First-principles data

Calculations on interstitial Ge in amorphous ZrB2 (largest-void insertion with ionic relaxation, mean of the per-site values) with RPBE on r²SCAN geometries (remark: the same calculation in r2SCAN missed its lab check; a learned potential made the glass; single hops understate the barrier to diffusion) yield an Em of the easiest single hop of 1.74 eV and a dissolution energy at the saddle point of the lowest-barrier hop, relative to bulk Ge of 2.70 eV.

Calculations on interstitial K in amorphous Ta50N32O18 (largest-void insertion with ionic relaxation, mean of the per-site values) with DFT (r2SCAN) (remark: this method missed its lab check; a learned potential made the glass; some hops end in hardly any well; the glass settled further at some sites; other atoms move most in some hops; single hops understate the barrier to diffusion) yield an Em of the easiest single hop of 2.10 eV and a dissolution energy at the saddle point of the lowest-barrier hop, relative to bulk K of 2.35 eV.

Calculations on an extra Pt atom in amorphous Ti42Si8N50 (relaxed from the largest voids, mean over sites) with RPBE on r²SCAN geometries (remark: the same calculation in r2SCAN missed its lab check; a learned potential made the glass; the glass settled further at some sites; single hops understate the barrier to diffusion) yield an Em of the easiest single hop of 1.75 eV and a dissolution energy at the saddle point of the lowest-barrier hop, relative to bulk Pt of 1.44 eV.

Calculations on an extra Pd atom in amorphous Ru46W28N26 (relaxed from the largest voids, mean over sites) with DFT (r2SCAN) (remark: this method missed its lab check; a learned potential made the glass; the glass settled further at some sites; single hops understate the barrier to diffusion) yield an Em of the easiest single hop of 1.47 eV and a dissolution energy at the saddle point of the lowest-barrier hop, relative to bulk Pd of 1.95 eV.

With DFT (r2SCAN), we obtain for interstitial P in amorphous W50Si20N30 (largest-void insertion with ionic relaxation, mean of the per-site values) (remark: this method missed its lab check; a learned potential made the glass; single hops understate the barrier to diffusion) an Em of the easiest single hop of 1.40 eV and a dissolution energy at the saddle point of the lowest-barrier hop, relative to bulk P of 1.55 eV.

With PBEsol on r²SCAN geometries, we obtain for interstitial K in amorphous Ni55W45 (largest-void insertion with ionic relaxation, mean of the per-site values) (remark: the same calculation in r2SCAN missed its lab check; a learned potential made the glass; other atoms move most in some hops; single hops understate the barrier to diffusion) an Em of the easiest single hop of 2.10 eV.

Calculations on interstitial Ga in amorphous WSi2 (largest-void insertion with ionic relaxation, mean of the per-site values) with PBEsol on r²SCAN geometries (remark: the same calculation in r2SCAN missed its lab check; a learned potential made the glass; other atoms move most in some hops; single hops understate the barrier to diffusion) yield an Em of the easiest single hop of 0.64 eV and a dissolution energy at the saddle point of the lowest-barrier hop, relative to bulk Ga of 1.08 eV.

With DFT (r2SCAN), we obtain for interstitial Sn in amorphous Ni50Zr50 (largest-void insertion with ionic relaxation, mean of the per-site values) (remark: this method missed its lab check; a learned potential made the glass; some hops end in hardly any well; single hops understate the barrier to diffusion) an Em of the easiest single hop of 1.10 eV.